crystal & system & method & remark & result \\
\hline
monoclinic (P21/c) Hf0.5Zr0.5O2 with Sc on 6.25% of the cation sites and compensating vacancies on 1.56% of the O sites & clamped to the polar phase's (001) plane at +3% biaxial strain, in its own lowest orientation, one quasi-random Hf15Zr15Sc2O63 cell & LDA & not checked against measurements & calculated band gap (counting any defect levels) 3.46 eV \\
methylated amorphous SiO2 (a model of SiOCH), with 2.8 Si-CH3 and 1.4 OH per nm² & reaction benzotriazole → C6H4N3* + H* (by N-H scission, opening one of the surface's Si-O bonds), 1.45 nm² cell & rev-vdW-DF2//r2SCAN+rVV10 & not checked against measurements; one patch of a glass that a learned potential made; the slab may have a lower form & E(adsorbed products) − E(separated reactants) 0.90 eV \\